Relaxed structures from a DFT study of Hf on Si's site near the interface of HfO2 on Si(001)

They can include metastable forms and reference structures, such as a clean host or a free molecule. Learned potentials proposed many of the starting structures, and made any amorphous part.

A periodic cell (H4Hf40O90Si103, charge -2), relaxed in r2SCAN:
237
Lattice="10.8885 0 0 0 10.8885 0 -0.3885 -0.5417 31.6355" pbc="T T T"
O 1.307 9.321 0.137
O 1.164 4.114 0.247
Si 7.592 8.325 0.369
Si 0.135 10.448 0.404
Si 5.314 10.662 0.414
Si 2.379 3.042 0.537
Si 10.837 5.147 0.649
Si 7.41 3.155 0.725
Si 5.801 4.947 0.72
Si 2.35 8.186 0.7
Si 1.209 1.281 1.682
Si 9.29 9.412 1.659
Si 6.5 1.298 1.809
Si 9.276 3.983 1.925
Si 3.944 4.078 1.916
Si 6.655 6.762 1.907
Si 3.892 9.465 1.887
Si 1.079 6.713 1.963
Si 7.975 10.804 3.043
Si 2.518 -0.016 3.183
Si 10.689 2.549 3.15
Si 2.53 5.407 3.235
Si 5.233 8.085 3.241
Si 10.569 8.103 3.211
Si 5.184 2.616 3.262
Si 8.021 5.436 3.289
Si 9.319 1.186 4.497
Si 1.175 3.974 4.528
Si 1.117 9.482 4.525
Si 6.63 9.504 4.515
Si 3.845 1.286 4.634
Si 6.601 4.024 4.56
Si 3.819 6.763 4.604
Si 9.325 6.75 4.696
Si 7.956 2.551 5.818
Si 5.256 -0.067 5.924
Si 10.66 -0.095 5.945
Si 10.72 5.329 5.939
Si 5.167 5.364 5.886
Si 2.462 8.127 5.941
Si 2.504 2.66 5.964
Si 7.91 8.13 5.956
Si 9.41 3.756 7.16
Si 6.376 6.841 7.21
Si 1.161 1.275 7.303
Si 6.611 1.301 7.301
Si 3.885 4.021 7.33
Si 1.151 6.724 7.347
Si 3.853 9.499 7.283
Si 9.307 9.445 7.354
Hf 8.529 5.902 8.163
Si 2.566 -0.009 8.648
Si 7.985 -0.025 8.685
Si 10.759 2.642 8.686
Si 5.367 2.769 8.68
Si 2.566 5.413 8.699
Si 10.689 8.099 8.744
Si 5.191 8.185 8.679
Si 6.894 4.322 9.779
Si 3.941 1.367 9.999
Si 9.352 1.351 10.046
Si 1.226 9.506 10.021
Si 6.609 9.504 10.043
Si 1.199 4.053 10.062
Si 3.943 6.766 10.071
Si 9.448 6.817 10.352
Si 8.023 2.857 11.278
Si 5.419 5.398 11.312
Si -0.125 0.006 11.358
Si 5.251 0.006 11.385
Si 2.59 2.695 11.401
Si 2.584 8.149 11.394
Si -0.054 5.407 11.53
Si 7.946 8.171 11.463
Si 6.617 1.506 12.594
Si 4.018 4.069 12.697
Si 9.367 9.56 12.66
Si 1.226 1.34 12.795
Si 9.389 4.062 12.816
Si 6.636 6.74 12.829
Si 1.331 6.778 12.819
Si 3.906 9.518 12.794
Si 8.012 0.149 13.809
Si 10.709 8.158 13.957
Si 5.298 2.715 14.121
Si 2.759 5.43 14.111
Si 5.245 8.116 14.148
Si 2.562 -0.01 14.195
Si -0.084 2.744 14.179
Si 8.025 5.39 14.21
Si 6.712 9.656 15.129
Si 9.261 1.375 15.332
Si 9.497 6.785 15.416
Si 1.133 9.441 15.428
Si 1.374 4.124 15.509
Si 3.99 1.325 15.569
Si 6.615 4.041 15.603
Si 3.975 6.753 15.672
Si 8.137 8.379 16.392
Si 10.343 -0.263 16.535
Si 2.01 7.641 16.646
Si 5.583 0.01 16.741
Si 0.378 5.889 16.696
Si 7.694 2.327 16.801
Si 2.952 2.994 16.894
Si 5.185 5.222 17.105
O 9.198 9.511 17.201
O 7.007 7.692 17.309
O 6.653 1.134 17.354
O 4.076 4.036 17.621
O 10.616 0.442 18.016
H 8.364 2.888 18.003
O 5.038 9.907 17.969
H 2.19 8.081 18.051
O 0.01 5.423 18.212
O 2.393 2.363 18.313
O 5.796 5.773 18.538
Hf 6.003 8.017 19
Hf 9.246 10.244 19.284
Hf 1.01 1.409 19.434
O 7.732 8.999 19.41
O 1.694 10.312 19.54
O 3.934 7.903 19.576
Hf 3.7 10.01 19.684
O 10.591 2.852 19.78
O 8.602 6.173 19.849
O 8.098 0.907 19.88
O 4.331 1.081 19.932
Hf 10.136 4.876 19.942
O 5.978 3.027 20.033
Hf 3.936 3.189 20.145
O 10.129 8.764 20.3
Hf 6.841 4.983 20.42
O 2.486 4.58 20.473
O 8.514 3.793 20.629
O 5.501 9.759 20.628
O 6.533 7.152 20.737
O 10.502 0.395 20.774
Hf 6.254 0.933 20.758
O 4.823 5.084 21.029
O 2.086 1.983 21.061
Hf 3.354 6.637 21.124
Hf 8.394 7.868 21.165
Hf 9.226 2.031 21.358
O 0.354 5.292 21.536
Hf 0.874 9.601 21.465
O 1.532 7.662 21.572
O 2.968 10.086 21.628
O 7.639 9.908 21.893
O 7.333 1.961 22.174
O 4.039 2.912 22.21
Hf 1.681 3.823 22.267
O 4.435 7.683 22.325
O 9.151 6.368 22.421
O 6.908 4.966 22.479
O 5.26 0.51 22.638
O -0.214 2.841 22.553
Hf 3.215 0.896 22.718
Hf 5.713 9.135 22.74
O 3.046 5.451 22.927
O 10.199 8.753 22.855
Hf 0.175 6.779 22.992
Hf 5.026 4.542 23.197
O 7.422 7.975 23.248
O 1.082 -0.228 23.253
O 9.229 0.785 23.41
O 2.055 2.276 23.675
Hf 8.633 9.768 23.716
Hf 7.846 6.02 24.011
Hf 0.223 1.498 24.078
Hf 6.803 1.501 24.082
O 0.875 5.056 24.059
O 1.655 7.742 24.339
O 5.992 3.254 24.368
O 6.676 10.369 24.422
O 3.316 -0.227 24.478
O 5.737 5.999 24.509
O 4.974 8.605 24.748
O 9.949 6.667 24.839
Hf 2.629 6.002 24.949
O 3.675 4.25 25.092
O 8.555 4.429 25.219
Hf 1.668 9.595 25.253
O 0.264 2.876 25.537
O 5.145 1.354 25.604
O 8.85 9.623 25.71
O 0.736 0.418 25.786
O 7.995 1.518 25.773
Hf 10.53 4.821 25.77
O 7.664 7.054 25.837
Hf 4.786 10.289 25.888
Hf 5.687 7.269 26.087
Hf 4.384 3.002 26.414
O 3.676 6.846 26.484
O 1.428 5.679 26.554
Hf 9.424 7.783 26.569
O 0.35 8.735 26.705
O 3.054 9.511 26.773
Hf 7.812 3.285 26.855
O 5.953 4.175 26.898
O 6.225 9.2 27.052
Hf 8.011 -0.144 27.325
O 2.518 2.695 27.348
Hf 0.486 1.833 27.355
O 9.79 3.391 27.356
O 9.905 6.004 27.512
O 4.506 0.318 27.946
O 9.824 0.506 27.861
O 7.108 1.689 28.038
Hf 2.382 6.685 28.135
O 6.124 6.724 28.098
O 8.916 8.905 28.216
O 1.44 0.23 28.545
O 7.84 4.32 28.739
O 3.7 5.272 28.661
Hf -0.068 9.73 28.698
O 4.747 2.939 28.775
Hf 3.12 9.942 28.814
Hf 5.875 4.885 28.891
Hf 10.117 4.634 29.022
O 1.627 8.473 28.987
O 0.544 2.981 29.086
O 6.927 -0.47 29.2
Hf 2.519 3.617 29.167
O 1.227 5.377 29.185
O 4.313 8.368 29.175
Hf 6.309 8.46 29.189
Hf 5.647 1.156 29.297
O 7.426 7.301 30.466
O 10.206 10.241 30.516
O 4.385 -0.102 30.607
O 2.765 2.404 30.735
O 5.345 4.855 30.795
H 7.222 2.284 30.869
O 9.754 5.09 30.905
H 2.616 6.964 31.178
O 6.031 8.962 31.532

A periodic cell (H4Hf40O90Si103, charge -2), relaxed in r2SCAN:
237
Lattice="10.8885 0 0 0 10.8885 0 -0.3885 -0.5417 31.6355" pbc="T T T"
O 1.392 9.393 0.122
O 1.253 4.183 0.248
Si 7.666 8.397 0.374
Si 0.203 10.501 0.395
Si 5.384 10.725 0.429
Si 2.452 3.092 0.548
Si 7.497 3.223 0.696
Si 5.886 5.005 0.706
Si 0.029 5.207 0.653
Si 2.434 8.254 0.682
Si 1.272 1.335 1.679
Si 9.366 9.49 1.668
Si 6.577 1.387 1.8
Si 9.351 4.044 1.922
Si 4.05 4.13 1.906
Si 6.734 6.821 1.897
Si 3.966 9.52 1.891
Si 1.185 6.777 1.957
Si 8.063 0.039 3.04
Si 2.591 0.043 3.179
Si 10.773 2.623 3.151
Si 2.675 5.481 3.225
Si 5.326 8.152 3.237
Si 10.663 8.171 3.188
Si 5.279 2.69 3.286
Si 8.096 5.494 3.288
Si 9.393 1.304 4.537
Si 1.302 4.045 4.478
Si 1.194 9.542 4.521
Si 6.715 9.611 4.47
Si 3.92 1.344 4.63
Si 6.697 4.101 4.609
Si 3.954 6.823 4.642
Si 9.42 6.82 4.652
Si -0.004 5.432 5.847
Si 5.332 -0.003 5.928
Si 10.737 -0.025 5.934
Si 8.085 2.703 5.925
Si 2.549 8.184 5.933
Si 8.045 8.285 5.859
Si 2.583 2.722 5.965
Si 5.327 5.464 5.991
Si 9.667 3.976 7.165
Si 6.594 7.104 7.205
Si 1.224 1.318 7.299
Si 6.683 1.359 7.324
Si 1.232 6.786 7.318
Si 9.389 9.516 7.33
Si 3.91 9.55 7.282
Si 3.955 4.077 7.357
Hf 7.561 4.98 8.141
Si 2.526 -0.062 8.648
Si 7.998 -0.04 8.689
Si -0.106 2.634 8.69
Si 5.275 2.663 8.734
Si 2.562 5.413 8.702
Si 10.632 8.027 8.678
Si 5.196 8.198 8.689
Si 9.146 6.518 9.839
Si 3.857 1.273 10.043
Si 9.356 1.324 10.04
Si 1.162 9.434 9.984
Si 1.186 4.041 10.07
Si 3.923 6.756 10.068
Si 6.612 9.485 10.059
Si 6.564 3.993 10.249
Si 10.734 -0.064 11.34
Si 10.626 5.395 11.346
Si 7.942 7.972 11.293
Si 5.214 -0.064 11.407
Si 2.527 2.649 11.418
Si 8.018 2.66 11.441
Si 2.523 8.112 11.377
Si 5.214 5.382 11.485
Si 9.32 9.403 12.55
Si 6.566 1.356 12.693
Si 1.188 6.702 12.706
Si 1.175 1.273 12.795
Si 3.88 3.99 12.798
Si 9.363 4.032 12.816
Si 6.615 6.702 12.826
Si 3.854 9.45 12.797
Si 7.971 -0.062 13.793
Si 10.666 8.101 13.93
Si 2.572 5.368 14.106
Si 5.193 8.042 14.146
Si 2.522 -0.066 14.194
Si -0.143 2.679 14.173
Si 5.251 2.656 14.157
Si 7.98 5.336 14.21
Si 6.654 9.547 15.168
Si 9.204 1.255 15.271
Si 9.458 6.735 15.403
Si 1.087 9.38 15.411
Si 1.273 4.053 15.55
Si 3.937 1.26 15.586
Si 6.58 3.991 15.616
Si 3.887 6.668 15.632
Si 8.106 8.306 16.419
Si 10.306 10.568 16.532
Si 1.96 7.583 16.64
Si 5.541 -0.044 16.744
Si 0.315 5.843 16.712
Si 7.669 2.244 16.758
Si 2.901 2.938 16.894
Si 5.125 5.169 17.1
O 9.166 9.454 17.209
O 6.615 1.079 17.347
O 7.004 7.597 17.354
O 4.03 3.974 17.617
H 8.402 2.776 17.937
O 10.578 0.403 18.006
H 2.149 8.039 18.039
O 5.004 9.857 17.978
O -0.053 5.419 18.238
O 2.348 2.32 18.319
O 5.712 5.736 18.536
Hf 5.958 7.986 19.002
Hf 9.205 10.217 19.283
Hf 0.964 1.38 19.438
O 7.684 8.983 19.413
O 1.656 10.285 19.547
O 3.89 7.883 19.581
Hf 3.662 9.988 19.692
O 10.555 2.832 19.786
O 8.066 0.887 19.881
O 4.3 1.056 19.932
O 8.555 6.149 19.86
O 5.941 3.005 20.033
Hf 10.093 4.855 19.963
Hf 3.9 3.164 20.143
O 10.086 8.742 20.305
Hf 6.799 4.957 20.419
O 2.455 4.56 20.471
O 8.472 3.767 20.632
O 5.46 9.737 20.638
O 6.488 7.128 20.735
O 10.464 0.37 20.776
Hf 6.224 0.907 20.761
O 4.79 5.064 21.038
O 2.054 1.962 21.059
Hf 3.322 6.619 21.125
Hf 8.351 7.845 21.161
Hf 9.193 2.007 21.363
O 0.328 5.277 21.544
Hf 0.84 9.584 21.471
O 1.501 7.648 21.573
O 2.933 10.07 21.635
O 7.599 9.902 21.892
O 7.298 1.945 22.175
O 4.006 2.897 22.212
Hf 1.653 3.806 22.267
O 4.401 7.668 22.331
O 9.125 6.357 22.422
O 6.881 4.954 22.479
O 5.23 0.495 22.643
O -0.243 2.826 22.554
Hf 3.185 0.883 22.719
Hf 5.677 9.124 22.743
O 3.018 5.438 22.926
O 10.174 8.743 22.857
Hf 0.15 6.77 22.994
Hf 4.997 4.532 23.197
O 7.393 7.964 23.24
O 1.057 -0.24 23.262
O 9.204 0.773 23.4
O 2.025 2.263 23.677
Hf 8.605 9.757 23.708
Hf 7.819 6.011 24.009
Hf 0.195 1.488 24.083
Hf 6.781 1.495 24.085
O 0.856 5.05 24.06
O 1.637 7.741 24.339
O 5.964 3.247 24.373
O 6.657 10.365 24.428
O 3.301 -0.232 24.483
O 5.714 5.996 24.509
O 9.933 6.666 24.84
O 4.955 8.6 24.754
Hf 2.613 6.003 24.942
O 3.656 4.248 25.09
O 8.542 4.427 25.212
Hf 1.659 9.593 25.255
O 0.246 2.872 25.536
O 5.135 1.35 25.607
O 8.848 9.626 25.701
O 0.728 0.416 25.793
O 7.991 1.526 25.762
Hf 10.515 4.819 25.768
O 7.649 7.054 25.833
Hf 4.779 10.288 25.893
Hf 5.674 7.269 26.09
Hf 4.386 3.01 26.408
O 1.412 5.677 26.546
O 3.662 6.842 26.483
Hf 9.41 7.786 26.566
O 0.344 8.726 26.711
O 3.051 9.509 26.782
Hf 7.807 3.294 26.855
O 5.952 4.194 26.883
O 6.227 9.211 27.047
Hf 8.009 -0.127 27.311
O 2.515 2.706 27.347
Hf 0.486 1.84 27.358
O 9.785 3.397 27.358
O 9.894 6.009 27.512
O 4.5 0.333 27.948
O 9.822 0.512 27.857
O 7.105 1.709 28.024
Hf 2.352 6.684 28.12
O 6.124 6.746 28.106
O 8.905 8.915 28.212
O 1.441 0.236 28.543
O 7.836 4.338 28.74
O 3.687 5.291 28.668
Hf -0.066 9.738 28.689
O 4.749 2.962 28.764
Hf 3.128 9.946 28.818
Hf 5.867 4.904 28.878
Hf 10.103 4.643 29.026
O 1.638 8.476 28.981
O 0.538 2.987 29.093
O 6.94 -0.437 29.185
Hf 2.512 3.63 29.166
O 1.213 5.383 29.176
O 4.361 8.427 29.216
Hf 6.354 8.488 29.191
Hf 5.643 1.176 29.291
O 7.5 7.367 30.474
O 10.236 10.262 30.511
O 4.431 -0.046 30.631
O 2.808 2.43 30.733
H 7.311 2.326 30.848
O 5.383 4.917 30.785
O 9.806 5.128 30.915
H 2.7 7.035 31.159
O 6.1 9.027 31.54

A periodic cell (H4Hf40O90Si103, charge -1, net moment 1 μB), relaxed in r2SCAN:
237
Lattice="10.8885 0 0 0 10.8885 0 -0.3885 -0.5417 31.6355" pbc="T T T"
O 1.307 9.319 0.145
O 1.16 4.111 0.256
Si 7.598 8.328 0.365
Si 0.135 10.446 0.399
Si 5.321 10.667 0.41
Si 2.378 3.041 0.53
Si 10.834 5.148 0.643
Si 7.414 3.151 0.723
Si 5.801 4.944 0.715
Si 2.354 8.183 0.694
Si 1.21 1.28 1.676
Si 9.294 9.411 1.661
Si 6.503 1.298 1.812
Si 9.275 3.983 1.923
Si 3.943 4.076 1.912
Si 6.657 6.761 1.9
Si 3.896 9.466 1.879
Si 1.081 6.712 1.959
Si 7.976 10.8 3.05
Si 10.692 2.552 3.146
Si 2.521 -0.017 3.178
Si 2.529 5.404 3.234
Si 5.237 8.086 3.234
Si 10.577 8.106 3.213
Si 5.185 2.619 3.26
Si 8.021 5.435 3.288
Si 9.321 1.192 4.491
Si 1.172 3.973 4.525
Si 1.121 9.484 4.521
Si 6.629 9.498 4.515
Si 3.848 1.287 4.625
Si 6.6 4.024 4.555
Si 3.823 6.766 4.592
Si 9.328 6.751 4.688
Si 7.956 2.556 5.814
Si 5.259 -0.066 5.92
Si 10.664 -0.092 5.938
Si 10.721 5.33 5.939
Si 5.167 5.364 5.88
Si 2.466 8.13 5.934
Si 2.505 2.662 5.959
Si 7.912 8.131 5.957
Si 9.41 3.753 7.161
Si 6.363 6.846 7.208
Si 1.163 1.278 7.296
Si 6.611 1.305 7.296
Si 3.885 4.023 7.324
Si 1.154 6.731 7.341
Si 9.313 9.449 7.349
Si 3.853 9.504 7.277
Hf 8.515 5.901 8.148
Si 2.571 -0.001 8.641
Si 7.986 -0.024 8.68
Si 10.763 2.642 8.681
Si 5.369 2.774 8.675
Si 2.564 5.415 8.694
Si 10.699 8.111 8.741
Si 5.186 8.193 8.675
Si 6.893 4.322 9.771
Si 3.945 1.375 9.993
Si 9.356 1.353 10.037
Si 1.232 9.517 10.014
Si 6.608 9.506 10.035
Si 1.199 4.053 10.054
Si 3.94 6.772 10.063
Si 9.449 6.823 10.326
Si 8.025 2.855 11.271
Si 5.414 5.403 11.304
Si -0.12 0.011 11.355
Si 5.253 0.008 11.382
Si 2.59 2.7 11.398
Si 2.584 8.159 11.388
Si -0.06 5.409 11.518
Si 7.945 8.171 11.454
Si 6.622 1.505 12.59
Si 9.37 9.561 12.65
Si 4.013 4.077 12.693
Si 1.226 1.347 12.793
Si 9.387 4.064 12.808
Si 6.632 6.744 12.822
Si 1.321 6.789 12.804
Si 3.908 9.52 12.791
Si 8.014 0.144 13.816
Si 10.709 8.166 13.968
Si 5.301 2.723 14.12
Si 2.747 5.439 14.113
Si 5.244 8.119 14.149
Si 2.564 -0.006 14.196
Si -0.088 2.749 14.177
Si 8.022 5.391 14.208
Si 6.712 9.65 15.134
Si 9.267 1.375 15.335
Si 9.491 6.786 15.419
Si 1.14 9.444 15.435
Si 1.367 4.124 15.509
Si 3.992 1.332 15.564
Si 6.616 4.045 15.607
Si 3.97 6.761 15.672
Si 8.133 8.377 16.41
Si 10.345 -0.262 16.55
Si 5.58 0.012 16.747
Si 0.371 5.888 16.708
Si 2.008 7.644 16.661
Si 7.697 2.33 16.809
Si 2.947 2.992 16.897
Si 5.18 5.226 17.111
O 9.197 9.511 17.201
O 6.657 1.134 17.347
O 6.993 7.693 17.312
O 4.067 4.042 17.604
O 10.61 0.444 18.024
H 8.368 2.888 18.01
O 5.029 9.913 17.966
H 2.178 8.076 18.068
O 0.012 5.423 18.22
O 2.387 2.354 18.305
O 5.786 5.774 18.541
Hf 5.998 8.017 19.019
Hf 9.245 10.245 19.298
Hf 1.01 1.411 19.448
O 7.734 8.996 19.409
O 1.69 10.311 19.539
O 3.93 7.901 19.576
Hf 3.695 10.011 19.692
O 10.589 2.852 19.782
O 8.598 6.169 19.845
O 8.097 0.909 19.881
O 4.334 1.077 19.933
O 5.982 3.026 20.031
Hf 10.133 4.874 19.955
Hf 3.943 3.186 20.171
O 10.131 8.76 20.301
Hf 6.843 4.977 20.431
O 2.488 4.574 20.478
O 8.516 3.792 20.643
O 5.503 9.749 20.622
O 6.534 7.148 20.745
O 10.501 0.393 20.779
Hf 6.255 0.924 20.764
O 4.824 5.078 21.037
O 2.091 1.981 21.067
Hf 3.351 6.633 21.129
Hf 8.398 7.866 21.169
Hf 9.223 2.027 21.37
O 0.357 5.291 21.54
Hf 0.873 9.596 21.469
O 1.532 7.66 21.574
O 2.966 10.083 21.63
O 7.641 9.907 21.889
O 7.327 1.957 22.178
O 4.047 2.903 22.221
Hf 1.679 3.822 22.276
O 4.434 7.68 22.325
O 9.151 6.363 22.418
O 6.91 4.959 22.485
O 5.258 0.497 22.64
O -0.213 2.84 22.556
Hf 3.213 0.888 22.729
Hf 5.714 9.128 22.743
O 3.046 5.449 22.929
O 10.197 8.75 22.852
Hf 0.174 6.778 22.996
Hf 5.026 4.54 23.207
O 7.426 7.974 23.248
O 1.083 -0.232 23.256
O 9.231 0.785 23.405
O 2.054 2.273 23.679
Hf 8.633 9.768 23.717
Hf 7.847 6.019 24.013
Hf 0.222 1.495 24.082
Hf 6.798 1.498 24.087
O 0.875 5.053 24.06
O 1.651 7.741 24.341
O 5.993 3.254 24.383
O 6.68 10.366 24.424
O 3.313 -0.234 24.484
O 5.738 5.999 24.509
O 4.975 8.602 24.747
O 9.947 6.665 24.838
Hf 2.628 6.001 24.95
O 3.674 4.249 25.09
O 8.555 4.427 25.216
Hf 1.667 9.59 25.258
O 0.263 2.873 25.539
O 5.142 1.348 25.598
O 8.858 9.623 25.709
O 0.733 0.413 25.79
O 7.997 1.516 25.771
Hf 10.528 4.816 25.768
O 7.663 7.052 25.839
Hf 4.788 10.284 25.889
Hf 5.685 7.266 26.088
Hf 4.385 3 26.408
O 3.674 6.844 26.486
O 1.425 5.675 26.553
Hf 9.421 7.78 26.57
O 0.352 8.727 26.716
Hf 7.809 3.286 26.85
O 3.056 9.504 26.777
O 5.949 4.178 26.898
O 6.229 9.199 27.051
Hf 8.014 -0.141 27.321
O 2.518 2.695 27.344
Hf 0.485 1.831 27.357
O 9.786 3.387 27.356
O 9.903 6 27.51
O 4.504 0.319 27.942
O 9.824 0.503 27.864
O 7.105 1.692 28.031
Hf 2.369 6.681 28.13
O 6.124 6.725 28.098
O 8.911 8.902 28.216
O 1.439 0.226 28.548
O 7.836 4.32 28.738
O 3.694 5.278 28.666
Hf -0.066 9.726 28.693
O 4.744 2.942 28.773
Hf 3.122 9.939 28.811
Hf 5.872 4.886 28.886
Hf 10.11 4.63 29.018
O 1.633 8.47 28.994
O 0.543 2.98 29.087
O 6.93 -0.464 29.198
Hf 2.518 3.618 29.16
O 1.22 5.374 29.186
O 4.335 8.388 29.194
Hf 6.325 8.463 29.179
Hf 5.645 1.158 29.287
O 7.437 7.304 30.468
O 10.202 10.236 30.515
O 4.393 -0.087 30.616
O 2.765 2.407 30.734
O 5.347 4.852 30.795
H 7.239 2.282 30.873
O 9.748 5.091 30.906
H 2.619 6.957 31.176
O 6.045 8.97 31.547

A periodic cell (H4Hf40O90Si103, charge -1, net moment 1 μB), relaxed in r2SCAN:
237
Lattice="10.8885 0 0 0 10.8885 0 -0.3885 -0.5417 31.6355" pbc="T T T"
O 1.394 9.393 0.131
O 1.25 4.179 0.265
Si 7.675 8.406 0.376
Si 0.205 10.502 0.39
Si 5.396 10.738 0.433
Si 2.454 3.092 0.545
Si 7.508 3.225 0.701
Si 5.889 5.006 0.705
Si 0.029 5.21 0.651
Si 2.441 8.255 0.676
Si 1.275 1.335 1.676
Si 9.373 9.497 1.674
Si 6.587 1.394 1.812
Si 9.355 4.049 1.929
Si 4.052 4.13 1.906
Si 6.739 6.824 1.896
Si 3.97 9.525 1.887
Si 1.191 6.779 1.952
Si 8.068 0.042 3.052
Si 10.781 2.628 3.15
Si 2.592 0.042 3.179
Si 2.675 5.479 3.226
Si 5.332 8.159 3.235
Si 10.672 8.174 3.188
Si 5.281 2.695 3.293
Si 8.099 5.499 3.292
Si 9.404 1.31 4.534
Si 1.304 4.046 4.479
Si 1.196 9.542 4.519
Si 6.717 9.612 4.472
Si 3.922 1.346 4.627
Si 6.697 4.105 4.607
Si 3.957 6.832 4.631
Si 9.427 6.827 4.648
Si 0 5.437 5.844
Si 5.335 -0.001 5.926
Si 10.741 -0.024 5.931
Si 8.09 2.705 5.92
Si 2.552 8.187 5.928
Si 8.051 8.288 5.856
Si 2.586 2.724 5.962
Si 5.326 5.472 5.984
Si 9.673 3.981 7.166
Si 6.598 7.107 7.204
Si 1.226 1.321 7.293
Si 6.684 1.364 7.321
Si 1.233 6.791 7.315
Si 3.913 9.55 7.277
Si 9.393 9.519 7.328
Si 3.957 4.079 7.353
Hf 7.554 4.971 8.12
Si 2.528 -0.06 8.64
Si 8 -0.037 8.684
Si -0.102 2.634 8.684
Si 5.279 2.67 8.732
Si 2.563 5.415 8.697
Si 10.631 8.028 8.674
Si 5.197 8.201 8.684
Si 9.136 6.516 9.821
Si 3.861 1.279 10.033
Si 9.36 1.328 10.032
Si 1.159 9.434 9.975
Si 6.61 9.486 10.049
Si 1.187 4.04 10.061
Si 3.924 6.762 10.06
Si 6.57 3.999 10.24
Si 10.736 -0.06 11.337
Si 10.625 5.395 11.332
Si 7.941 7.977 11.283
Si 5.215 -0.062 11.401
Si 2.529 2.651 11.413
Si 8.021 2.661 11.434
Si 2.523 8.117 11.371
Si 5.215 5.386 11.478
Si 9.318 9.408 12.544
Si 6.566 1.359 12.686
Si 1.181 6.71 12.695
Si 1.174 1.28 12.792
Si 3.878 3.995 12.791
Si 9.364 4.034 12.807
Si 6.613 6.71 12.818
Si 3.855 9.451 12.793
Si 7.969 -0.057 13.8
Si 10.663 8.105 13.933
Si 2.567 5.373 14.106
Si 5.192 8.047 14.146
Si 2.522 -0.063 14.193
Si -0.145 2.683 14.172
Si 5.253 2.662 14.156
Si 7.978 5.339 14.206
Si 6.654 9.545 15.171
Si 9.209 1.259 15.274
Si 9.453 6.736 15.404
Si 1.089 9.38 15.411
Si 1.269 4.052 15.548
Si 3.938 1.266 15.58
Si 6.582 3.995 15.617
Si 3.884 6.677 15.63
Si 8.101 8.304 16.433
Si 10.307 10.569 16.543
Si 1.957 7.588 16.649
Si 0.311 5.842 16.72
Si 5.538 -0.043 16.75
Si 7.67 2.249 16.766
Si 2.896 2.936 16.897
Si 5.122 5.174 17.104
O 9.164 9.455 17.206
O 6.617 1.08 17.34
O 6.991 7.599 17.354
O 4.022 3.981 17.599
H 8.4 2.781 17.945
O 10.575 0.403 18.01
H 2.139 8.04 18.049
O 4.996 9.861 17.975
O -0.05 5.418 18.242
O 2.344 2.311 18.312
O 5.704 5.738 18.537
Hf 5.953 7.986 19.017
Hf 9.204 10.217 19.293
Hf 0.965 1.381 19.45
O 7.686 8.98 19.41
O 1.652 10.282 19.546
O 3.885 7.88 19.579
Hf 3.657 9.987 19.699
O 10.553 2.83 19.785
O 8.065 0.888 19.88
O 4.303 1.052 19.932
O 8.551 6.145 19.855
O 5.944 3.003 20.03
Hf 10.09 4.852 19.971
Hf 3.907 3.16 20.167
O 10.087 8.737 20.303
Hf 6.8 4.951 20.428
O 2.456 4.553 20.475
O 8.474 3.765 20.643
O 5.461 9.726 20.632
O 6.489 7.124 20.741
O 10.463 0.368 20.78
Hf 6.225 0.896 20.765
O 4.79 5.057 21.044
O 2.057 1.959 21.064
Hf 3.318 6.613 21.128
Hf 8.354 7.842 21.164
Hf 9.19 2.003 21.371
O 0.329 5.274 21.546
Hf 0.838 9.578 21.474
O 1.5 7.643 21.574
O 2.931 10.066 21.637
O 7.599 9.899 21.888
O 7.293 1.941 22.176
O 4.013 2.887 22.222
Hf 1.649 3.803 22.274
O 4.398 7.664 22.329
O 9.123 6.351 22.418
O 6.881 4.947 22.484
O 5.228 0.481 22.643
O -0.243 2.822 22.555
Hf 3.183 0.875 22.728
Hf 5.677 9.115 22.744
O 3.017 5.433 22.927
O 10.169 8.738 22.852
Hf 0.147 6.766 22.995
Hf 4.997 4.528 23.205
O 7.395 7.962 23.241
O 1.055 -0.247 23.265
O 9.202 0.771 23.398
O 2.023 2.258 23.679
Hf 8.604 9.755 23.709
Hf 7.819 6.009 24.01
Hf 0.193 1.482 24.086
Hf 6.778 1.492 24.087
O 0.853 5.046 24.06
O 1.631 7.736 24.34
O 5.967 3.247 24.384
O 6.658 10.361 24.431
O 3.297 -0.24 24.488
O 5.713 5.995 24.509
O 9.928 6.663 24.839
O 4.954 8.595 24.752
Hf 2.611 5.999 24.942
O 3.654 4.244 25.088
O 8.54 4.424 25.209
Hf 1.656 9.587 25.258
O 0.242 2.866 25.538
O 5.131 1.345 25.601
O 8.854 9.624 25.701
O 0.726 0.409 25.796
O 7.992 1.524 25.761
Hf 10.511 4.813 25.766
O 7.645 7.049 25.835
Hf 4.782 10.283 25.891
Hf 5.669 7.263 26.091
Hf 4.383 3.006 26.404
O 1.407 5.667 26.543
O 3.657 6.836 26.485
Hf 9.405 7.781 26.566
O 0.344 8.717 26.721
Hf 7.801 3.296 26.849
O 3.054 9.498 26.784
O 5.944 4.197 26.883
O 6.229 9.211 27.045
Hf 8.008 -0.124 27.306
O 2.51 2.704 27.345
Hf 0.483 1.836 27.359
O 9.778 3.392 27.358
O 9.891 6.004 27.51
O 4.496 0.335 27.943
O 9.821 0.507 27.859
O 7.101 1.712 28.018
Hf 2.333 6.675 28.113
O 6.119 6.748 28.108
O 8.898 8.909 28.213
O 1.439 0.231 28.545
O 7.83 4.339 28.739
O 3.677 5.297 28.676
Hf -0.067 9.732 28.684
O 4.742 2.966 28.762
Hf 3.128 9.938 28.807
Hf 5.859 4.904 28.873
Hf 10.092 4.637 29.023
O 1.644 8.469 28.986
O 0.533 2.983 29.095
O 6.942 -0.43 29.183
Hf 2.507 3.63 29.159
O 1.202 5.378 29.177
O 4.388 8.458 29.247
Hf 6.373 8.492 29.181
Hf 5.637 1.178 29.281
O 7.51 7.377 30.482
O 10.233 10.256 30.511
O 4.448 -0.017 30.65
O 2.806 2.434 30.733
O 5.387 4.911 30.787
H 7.336 2.337 30.86
O 9.8 5.124 30.919
H 2.709 7.034 31.158
O 6.12 9.043 31.571
